At the r2SCAN level, Fe3CrO6 [R-3] shows a ρ of 5.29 g/cm^3, a decomposition energy (negative if stable) of 5 meV atom⁻¹ and an energy of cohesion of 5.32 eV/atom.

At the r2SCAN level, Nb2V2C3 [R-3m] shows a ρ of 6.86 g/cm^3, a decomposition energy (negative if stable) of 73 meV atom⁻¹, an energy of cohesion of 7.02 eV/atom and a DOS at EF of 0.37 per eV per atom.

According to r2SCAN+rVV10, Pd3P2S8 [P-3m1] has a ρ of 3.57 g/cm^3, a decomposition energy (negative if stable) of -43 meV atom⁻¹ and an energy of cohesion of 3.84 eV/atom.

At the r2SCAN+rVV10 level, CsNbSe3 [Cmc21] shows a ρ of 5.08 g/cm^3, a decomposition energy (negative if stable) of -12 meV atom⁻¹ and an energy of cohesion of 4.30 eV/atom.

At the r2SCAN level, Cs2NaYH6 [Fm-3m] shows a ρ of 3.22 g/cm^3, a decomposition energy (negative if stable) of 64 meV atom⁻¹ and an energy of cohesion of 2.44 eV/atom.

At the r2SCAN+rVV10 level, NpOs2 [Fm-3m] shows a ρ of 17.64 g/cm^3, a decomposition energy (negative if stable) of 995 meV atom⁻¹, an energy of cohesion of 6.52 eV/atom and a DOS at EF of 1.40 per eV per atom.

At the r2SCAN level, GdMg2Cu3 [P4/nmm] shows a ρ of 6.30 g/cm^3, a decomposition energy (negative if stable) of 70 meV atom⁻¹, an energy of cohesion of 3.29 eV/atom and a DOS at EF of 0.46 per eV per atom.

According to r2SCAN+rVV10, Pd3Sn2P2 [R-3m] has a ρ of 8.08 g/cm^3, a decomposition energy (negative if stable) of 235 meV atom⁻¹, an energy of cohesion of 4.19 eV/atom and a DOS at EF of 0.52 per eV per atom.

At the r2SCAN+U+rVV10 level, AgFeBr4 [P-42c] shows a ρ of 4.25 g/cm^3.

At the r2SCAN level, Ti2TaC2 [P63mc] shows a ρ of 8.19 g/cm^3, an energy of cohesion of 7.32 eV/atom and a DOS at EF of 0.431 per eV per atom.

According to r2SCAN, RbPbF3 [Pmmn] has a ρ of 5.23 g/cm^3, a decomposition energy (negative if stable) of 43 meV atom⁻¹ and an energy of cohesion of 3.90 eV/atom.

According to r2SCAN, chalcopyrite CuGaSe2 [I-42d] has a ρ of 5.54 g/cm^3, a decomposition energy (negative if stable) of -44 meV atom⁻¹ and an energy of cohesion of 3.52 eV/atom. In experiments on it, the density is 5.56 g/cm³ (chalcopyrite) and the cohesive energy is 3.456 eV per atom (heat of atomization).